Computed values

## Cr + Co system (two neutral atoms in free space), lowest-energy electronic solution found, vs. two non-interacting atoms
scalar-relativistic ωB97M-V results
remark: not checked against measurements
interaction energy (1.8 Å apart): 1.034 eV
interaction energy (2 Å apart): -0.177 eV

## Ti + Re system (two neutral atoms in free space), head-on approach along the lowest potential curve found, at the stated c.m. energy
scalar-relativistic LDA results
remark: not checked against measurements; lacks spin-orbit coupling, which matters here
distance of closest approach (at 1 eV): 1.486 Å
distance of closest approach (at 3 eV): 1.452 Å
distance of closest approach (at 10 eV): 1.367 Å
distance of closest approach (at 30 eV): 1.234 Å
distance of closest approach (at 100 eV): 1.035 Å

## BN in F-43m, vacancy of B next to a vacancy of N, charge +1, spin 1/2, about Cs symmetry, nucleus: B with 4 N at 1.52 to 1.58 Å, 1.52 Å from the atom with the most spin, mean of 2 alike
HSE06 results
remark: in a test radical the isotropic part was over 25% off the all-electron value
isotropic ¹¹B hyperfine coupling a: -18.6 MHz
axial ¹¹B hyperfine coupling b (A∥ = a + 2b): 3.06 MHz

## aqueous conversion of [Fe(C2H6O2)(H2O)4]³⁺ (octahedral, sextet, ligand bound by 2 alcohol OH, protonated at coordinated alcohol O ×2) to [Fe(C2H6O2)(H2O)5]³⁺ (octahedral, sextet, ligand bound by 1 alcohol OH, protonated at alcohol O and coordinated alcohol O), balanced by liquid water; ligand, in any protonation state: ethylene glycol
r2SCAN-D4/SMD//B3LYP-D4 with no outer waters results
remark: not checked against measurements
standard Gibbs energy change at 25 °C: -2.0 kJ/mol

## reaction Rh(C2H4)2(Cp)* → Rh(C2H4)(Cp)* + C2H4* on Si-terminated MnP-type RhSi(011) (axes b < a < c)
rev-vdW-DF2 results
Rh-C distance in the transition state (breaking bond): 2.96 Å
magnitude of the transition state's imaginary frequency (rigid slab): 82 cm-1
net Bader charge on the adsorbate in the transition state: 0.01 e
zero-point correction to the forward barrier: -0.10 eV

## ferroelectric LiTaO$_{3}$, W$_{\mathrm{Li}}$ center
DD-RSH-CAM results
remark: spin-orbit coupling matters here, and is left out; less sure for a partly filled d or f shell
transition level above valence band (+4/+3): 4.17 eV
transition level below conduction band (+4/+3): 2.45 eV
transition level above valence band (+3/+2): 4.47 eV
transition level below conduction band (+3/+2): 2.16 eV
transition level above valence band (+2/+1): 5.27 eV
transition level below conduction band (+2/+1): 1.35 eV

## ($\bar{1}$11) facet of monoclinic HfO$_{2}$ hydroxylated to 2.3 terminal and 2.3 bridging OH sites per nm², band of the O-H stretch of hydrogen-bonded OH bonded to two Hf (2 modes per cell) at the reacting site before the step O-H* + MoO2Cl2 → O-MoO2Cl* + HCl, cell area 1.3 nm²
rev-vdW-DF2 results
mean length of the stretching bonds: 1.012 Å

## methylated amorphous SiO2 (a model of SiOCH), with 2.8 Si-CH3 and 1.4 OH per nm², reaction O-H* + MoOF4 → O-MoOF3* + HF, 1.45 nm² cell
ωB97M-V//r2SCAN+rVV10 results
remark: r2SCAN+rVV10 missed its lab check on barriers; one patch of a glass that a learned potential made; the slab may have a lower form
activation barrier (from the adsorbed state): 0.95 eV
transition-state energy (relative to the separated reactants): 0.05 eV

## In_Si point defect in suspended monolayer MoSi$_{2}$N$_{4}$
dielectric-dependent range-separated hybrid r2SCAN results
most stable charge with Fermi level in mid gap: -1 e
highest stable charge: 0.00 e
lowest stable charge: -1 e

## amorphous In-Ga-Zn oxide (In:Ga:Zn = 1:1:4), O atom (neighbours Zn at 1.90 Å (which has 3 O), Ga at 1.93 Å (5 O), In at 2.16 Å (4 O); 2.15 Å from the defect) at an O vacancy (charge +2; the missing O was bonded to 1 In and 3 Zn; nearest metals In at 1.6 Å, Zn at 2.5 Å, Zn at 2.5 Å, Zn at 2.7 Å and Ga at 3.0 Å), 1 eV broadening, energy scale calibrated to ZnO's measured peak
r2SCAN with half a core hole results
remark: such values missed their lab check; a learned potential made the glass
peak energy of the O K-edge absorption (5th of 5 peaks): 544.1 eV

## gaseous MoO(acac)2, name: bis(acetylacetonato)oxomolybdenum
ωB97X-D3(BJ) results
Hirshfeld charge on the Mo atom: 0.67 e
Hirshfeld charge on the lone O on the central Mo: -0.37 e
Hirshfeld charge on each acetylacetonato ligand: -0.15 e

## gaseous As(SiH3)3⁻, doublet, anion of: tris(silyl)arsine
ωB97X-D3(BJ) results
shortest As-Si distance (center to ligand): 2.296 Å
longest As-Si distance (center to ligand): 2.802 Å
smallest Si-As-Si angle: 83 degrees
largest Si-As-Si angle: 91 degrees